Simulation summary

When a bilayer of GaSe-type Ga2SSe (Se-Ga-Ga-S from the bottom) on GaSe-type Ga2SSe (S-Ga-Ga-Se from the bottom) in AbbA BaaB stacking (sites lettered from the bottom, anions in capitals) is calculated with r2SCAN+rVV10 (remark: not checked against measurements), the distance from the top atomic plane of the lower layer to the bottom atomic plane of the upper layer is 3.348 angstrom, the rigid-layer shear mode frequency is 13.5 cm^-1 and the interlayer breathing frequency ω_LB in the rigid-layer model is 27.0 cm^-1.
When the antiparallel AbC AccA stacking of a GaSe-prototype AlSe layer on a PtSe2 layer (stacking listed bottom to top, anions in uppercase, layers strained to a common in-plane lattice constant) is calculated with r2SCAN+rVV10 (remark: not checked against measurements), the distance from the top atomic plane of the lower layer to the bottom atomic plane of the upper layer is 3.212 angstrom, the out-of-plane potential difference (top minus bottom, in vacuum) is 232.5 mV, the rigid-layer shear mode frequency is 15.0 cm^-1, the interlayer breathing frequency ω_LB in the rigid-layer model is 26.5 cm^-1 and the transferred electron density Δn (bottom layer → top layer) is -6.59 ×10¹² cm⁻².